Calculated properties

[transition-state theory on HSE06-D3(BJ)//r2SCAN+rVV10 with a ωB97M-V cluster correction] (2×1)-reconstructed Ge(100) surface with each dimer atom capped by a single Cl, etch step (*Ge)2(*GeCl)GeCl + H2O(g) + H2O(g) → (*Ge)2(*GeCl)Ge(OH) + HCl(g) + H2O(g) (H2O replacing Cl, with a second H2O as the proton's relay), 1.28 nm² cell (remark: r2SCAN+rVV10 missed its lab check on barriers; a higher saddle may lie on the way; a lower path may exist; the products lie above the transition state; the saddle may be that of another motion): log10 of the rate constant of crossing the barrier in s⁻¹ (from the adsorbed state, 25 °C) = -5.1, log10 of the rate constant of crossing the barrier in s⁻¹ (from the adsorbed state, 250 °C) = 1.9, log10 of the rate constant of crossing the barrier in s⁻¹ (from the adsorbed state, 600 °C) = 5.5
[transition-state theory on r2SCAN+rVV10] hydroxylated m-ZrO2(001), OH_br density = 7.5 nm⁻² (br = bridging), reaction O-Hf(NEtMe)3* + H2O → O-Hf(NEtMe)2(OH)* + HNEtMe (co-reactant's ligand exchange; following O-H* + Hf(NEtMe)4 → O-Hf(NEtMe)3* + HNEtMe; the grafted Hf is bonded to two O and one OH of the surface), 1.07 nm² cell (remark: this method missed its lab check on barriers; a higher saddle may lie on the way; the barrier may be largely the molecule's release from another site): log10 of the rate constant of crossing the barrier in s⁻¹ (from the adsorbed state, 400 °C) = 6.7
[transition-state theory on r2SCAN+rVV10] W(110) with a terrace Cl coverage of 3.5 nm⁻², etch step *WOCl + *Cl → WOCl2(g) (the W is an adatom, and takes Cl from the terrace), 1.13 nm² cell (remark: not checked against measurements; the products lie above the transition state): log10 of the rate constant of crossing the barrier in s⁻¹ (25 °C) = -5.6, log10 of the rate constant of crossing the barrier in s⁻¹ (250 °C) = 2.6, log10 of the rate constant of crossing the barrier in s⁻¹ (600 °C) = 6.9
[transition-state theory on ωB97M-V//r2SCAN+rVV10] pseudomorphic Si0.5Ge0.5(001)-2×1 on the Si lattice (−2.0% strain), with co-adsorbed H on sites surrounding the reaction site, reaction SiH2Cl2(g) → SiH2Cl* + Cl* (dissociative adsorption) at the two atoms of one dimer (bare Si and bare Si), 2.36 nm² cell (remark: r2SCAN+rVV10 missed its lab check on barriers; one random arrangement of the alloy): log10 of the rate constant of crossing the barrier in s⁻¹ (from the adsorbed state, 800 °C) = 11.1, log10 of the rate constant of crossing the barrier in s⁻¹ (from the adsorbed state, 1000 °C) = 11.2
[transition-state theory on rev-vdW-DF2//r2SCAN+rVV10] OH/H-terminated Si(100)-(2×1), one of each per dimer, with all OH groups on the same side of the dimer row, reaction O-H* + O-AlCl2* → (O)2AlCl* + HCl (later ligand exchange; following O-H* + AlCl3 → O-AlCl2* + HCl; the grafted Al is bonded to one O and one OH of the surface), 1.18 nm² cell (remark: r2SCAN+rVV10 missed its lab check on barriers; the products lie above the transition state): log10 of the rate constant of crossing the barrier in s⁻¹ (100 °C) = 1.1, log10 of the rate constant of crossing the barrier in s⁻¹ (200 °C) = 3.6, log10 of the rate constant of crossing the barrier in s⁻¹ (300 °C) = 5.2, log10 of the rate constant of crossing the barrier in s⁻¹ (400 °C) = 6.3
[transition-state theory on rev-vdW-DF2//r2SCAN+rVV10] GaAs(110), with one OH on each top Ga and one H on each top As, etch step *Ga + *AsH + HF(g) + HF(g) → *Ga-F + *AsH-H + HF(g) (HF splitting its H-F bond over Ga and AsH, with a second HF as the proton's relay), 1.35 nm² cell (remark: not checked against measurements; the products lie above the transition state; the surface is metastable, as it has a lower form): log10 of the rate constant of crossing the barrier in s⁻¹ (from the adsorbed state, 25 °C) = -24.8, log10 of the rate constant of crossing the barrier in s⁻¹ (from the adsorbed state, 250 °C) = -8.5, log10 of the rate constant of crossing the barrier in s⁻¹ (from the adsorbed state, 600 °C) = 0.2
[transition-state theory on r2SCAN+rVV10] Ru(0001) with a terrace O coverage of 8.9 nm⁻², etch step *RuO3 + *O → RuO4(g) (the Ru is an adatom, and takes O from the terrace), 1.01 nm² cell (remark: not checked against measurements; a higher saddle may lie on the way; a lower path may exist; the products lie above the transition state): log10 of the rate constant of crossing the barrier in s⁻¹ (25 °C) = -6.1, log10 of the rate constant of crossing the barrier in s⁻¹ (250 °C) = 2.0, log10 of the rate constant of crossing the barrier in s⁻¹ (600 °C) = 6.3
[transition-state theory on r2SCAN+rVV10] hydroxylated rutile SnO2(110), with 4.7 terminal OH and 4.7 bridging OH per nm², reaction O-H* + ZnCl2 → O-ZnCl* + HCl (first ligand exchange), 1.29 nm² cell (remark: this method missed its lab check on barriers; a higher saddle may lie on the way; sensitive to the slab's thickness; the products lie above the transition state): log10 of the rate constant of crossing the barrier in s⁻¹ (from the adsorbed state, 100 °C) = -2.1, log10 of the rate constant of crossing the barrier in s⁻¹ (from the adsorbed state, 200 °C) = 1.0, log10 of the rate constant of crossing the barrier in s⁻¹ (from the adsorbed state, 300 °C) = 3.0, log10 of the rate constant of crossing the barrier in s⁻¹ (from the adsorbed state, 400 °C) = 4.4